{"compound": "Sc3TlB", "space_group": "Pm-3m", "method": "r2SCAN", "permittivity at 633 nm (ε1)": 5.1, "permittivity at 633 nm (ε2)": 12}
{"compound": "TiV2Co9", "space_group": "P4/mmm", "method": "r2SCAN", "permittivity at 633 nm (ε1)": 3.3, "permittivity at 633 nm (ε2)": 48}
{"compound": "Sc2HfCu4Ge4", "space_group": "Immm", "method": "r2SCAN", "permittivity at 633 nm (ε1)": 9.6, "permittivity at 633 nm (ε2)": 19}
{"compound": "AuZn2Ga8", "space_group": "C2/m", "method": "r2SCAN", "permittivity at 633 nm (ε1)": -24, "permittivity at 633 nm (ε2)": 34}
{"compound": "ScZrIr2Ga4", "space_group": "Amm2", "method": "r2SCAN", "permittivity at 633 nm (ε1)": -2.2, "permittivity at 633 nm (ε2)": 18}
{"compound": "Sc3ZrAl8", "space_group": "P3m1", "method": "r2SCAN", "permittivity at 633 nm (ε1)": 1.5, "permittivity at 633 nm (ε2)": 29}
{"compound": "Zr3NiSi3", "space_group": "C2/m", "method": "r2SCAN", "permittivity at 633 nm (ε1)": 3.9, "permittivity at 633 nm (ε2)": 20}
{"compound": "HfZn2Al3", "space_group": "Cmmm", "method": "r2SCAN", "permittivity at 633 nm (ε1)": 6.6, "permittivity at 633 nm (ε2)": 35}